Computed values

* Co$_4$As$_3$P [Pm, monoclinic]: r²SCAN volume 12.7 Å³ per atom
* sodium yttrium titanium sulfide Na$_2$YTiS$_4$ [P2/m, monoclinic]: r²SCAN nearest neighbours (Ti–S) 2.55 Å, nearest neighbours (Y–S) 2.71 Å, nearest neighbours (Na–S) 2.81 Å
* gold bromide AuBr$_2$ [P-1, triclinic]: r2SCAN+rVV10 energy above hull 2 meV/atom, cohesive energy 2.41 eV/atom, density 6.99 g/cm³, formation energy with spin-orbit coupling -0.141 eV/atom
* barium nickel neptunium sulfide Ba$_2$NiNpS$_5$ [Cmc2$_1$, orthorhombic]: r2SCAN+rVV10 electrons per atom (filled shells, Ba 5p) 6.0, band centre from the valence band top (filled shells, Ba 5p) -12.30 eV, electrons per atom (filled shells, Ni 3d) 8.4, band centre from the valence band top (filled shells, Ni 3d) -2.66 eV, electrons per atom (filled shells, Np 6d) 2.4, electrons per atom (filled shells, Np 5f) 3.9